Simulation summary

| Compound | Symmetry | Theory | Remark | Result |
|---|---|---|---|---|
| LaRu2Ge2 | I4/mmm | r2SCAN | metallic, and in good metals electrons carry most of the heat | electronic thermal conductivity by Wiedemann Franz at 300 K 38 W/(m K); bulk over shear modulus 1.88; longitudinal sound speed 4.97 km/s; transverse sound speed 2.77 km/s; mean sound speed 3.08 km/s; Debye temperature 345 K; minimum lattice thermal conductivity 0.83 W/(m K) |
| V3Mo2Rh | P4/mmm | r2SCAN | metallic, and in good metals electrons carry most of the heat | electronic thermal conductivity by Wiedemann Franz at 300 K 22 W/(m K); bulk over shear modulus 3.29; longitudinal sound speed 6.18 km/s; transverse sound speed 2.87 km/s; mean sound speed 3.24 km/s; Debye temperature 399 K; minimum lattice thermal conductivity 1.1 W/(m K) |
| Nb3Al3C | Fd-3m | r2SCAN | metallic, and in good metals electrons carry most of the heat | electronic thermal conductivity by Wiedemann Franz at 300 K 9.6 W/(m K); bulk over shear modulus 1.57; longitudinal sound speed 7.59 km/s; transverse sound speed 4.46 km/s; mean sound speed 4.94 km/s; Debye temperature 601 K; minimum lattice thermal conductivity 1.5 W/(m K) |
| GdScGe | I4/mmm | r2SCAN | metallic, and in good metals electrons carry most of the heat | electronic thermal conductivity by Wiedemann Franz at 300 K (PBEsol) 9.8 W/(m K); bulk over shear modulus 1.45; longitudinal sound speed 4.71 km/s; transverse sound speed 2.82 km/s; mean sound speed 3.12 km/s; Debye temperature 324 K; minimum lattice thermal conductivity 0.70 W/(m K) |